Computed values

SiSn (#44), -1.5% uniaxial strain along [001] by PBEsol on HSE06 bands + SOC (remark: doubtful) → μe along the stress axis at room temperature 3401 cm² V⁻¹ s⁻¹
TiSi2C3 (#156) by PBEsol on HSE06 bands + SOC → μe along the stress axis at room temperature 1.516 cm² V⁻¹ s⁻¹, p-type carrier mobility at room temperature (orientational average) 97.02 cm² V⁻¹ s⁻¹, basal-plane hole mobility at room temperature 126.8 cm² V⁻¹ s⁻¹, hole mobility parallel to c at room temperature 37.37 cm² V⁻¹ s⁻¹, longitudinal hole mobility μh (along the stress, T = 300 K) 37.37 cm² V⁻¹ s⁻¹, average hole mobility perpendicular to the stress at room temperature 126.8 cm² V⁻¹ s⁻¹
MgScNO (#123), -2.4% uniaxial strain along [001] by PBEsol on HSE06 bands + SOC (remark: doubtful) → μe along the stress axis at room temperature 53.73 cm² V⁻¹ s⁻¹, p-type carrier mobility at room temperature (orientational average) 265.9 cm² V⁻¹ s⁻¹, longitudinal hole mobility μh (along the stress, T = 300 K) 41.77 cm² V⁻¹ s⁻¹, average hole mobility perpendicular to the stress at room temperature 378.0 cm² V⁻¹ s⁻¹
InAlPAs (#156), -3% uniaxial strain along [1-100] by PBEsol on HSE06 bands + SOC (remark: doubtful) → μe along the stress axis at room temperature 116.1 cm² V⁻¹ s⁻¹
GaBP2 (#115), -0.8% uniaxial strain along [100] by PBEsol on HSE06 bands + SOC (remark: doubtful) → μe along the stress axis at room temperature 1032 cm² V⁻¹ s⁻¹, p-type carrier mobility at room temperature (orientational average) 797.5 cm² V⁻¹ s⁻¹, longitudinal hole mobility μh (along the stress, T = 300 K) 1462 cm² V⁻¹ s⁻¹, average hole mobility perpendicular to the stress at room temperature 465.3 cm² V⁻¹ s⁻¹
YScIn2N4 (P4mm), -1% uniaxial strain along [001] by PBEsol on HSE06 bands + SOC → μe along the stress axis at room temperature 0.001 cm² V⁻¹ s⁻¹, p-type carrier mobility at room temperature (orientational average) 68.97 cm² V⁻¹ s⁻¹, average hole mobility perpendicular to the stress at room temperature 47.30 cm² V⁻¹ s⁻¹